H interstitial near the amorphous HfO2/amorphous SiO2 interface, 4.0 Å into the amorphous SiO2 from interface 2, bonded to 1 O at charge +1, bonded to 1 Si at charge -1
functional: TASK
remark: one site in one model; a metastable level in HSE06; its depth differs with its charge; the same calculation in HSE06 missed its lab check
E(+1/0) − E_V, with E_V of amorphous HfO2: 3.82 eV

oxygen vacancy (V_O) close to the interface between amorphous HfO2 and amorphous Al2O3, 3.0 Å into the amorphous HfO2 from interface 2, at a site bonded to 2 Hf
functional: HSE06 hybrid DFT
remark: one site in one model; this method missed its lab check
E(+1/0) − E_V, with E_V of amorphous HfO2: 4.22 eV
energy from the +1/0 transition level up to the amorphous HfO2 CBM: 1.33 eV
E(+1/0) − E_V, with E_V of amorphous Al2O3: 3.97 eV
energy from the +1/0 transition level up to the amorphous Al2O3 CBM: 1.47 eV